First-principles data

crystal & case & functional & remark & result \\
\hline
Si(100)-(2×1) surface with every surface dimer terminated by one Cl per atom & etch step Cl2(g) → Cl (held as an anion, near the surface but with no covalent bond to it) + Cl (on a further Si and a further Si), with the surface's Si-Si parted (the first reaction of Cl2 near the Si-Si back bond of (*Si)SiCl3; once the site has reacted with 2 Cl2), 1.18 nm² supercell & RPBE//r2SCAN+rVV10 & not checked against measurements; includes the strain of a crowded layer & adsorption energy before reaction (negative if bound) 0.14 eV; energy of reaction, separated reactants to product 1.39 eV \\
α-cristobalite SiO$_{2}$(101) with 4.9 single Si-OH groups per nm² & reaction O-SiMe2(NMe2)* + H → O-SiMe2* + HNMe2 (ligand's removal by a hydrogen atom; following O-H* + SiMe2(NMe2)2 → O-SiMe2(NMe2)* + HNMe2; the grafted Si is bonded to one O of the surface), 1.63 nm² supercell & RPBE//r2SCAN+rVV10 & not checked against measurements & adsorption energy before reaction (negative if bound) 0.10 eV; net reaction energy including product desorption, from separated reactants to separated products -0.43 eV \\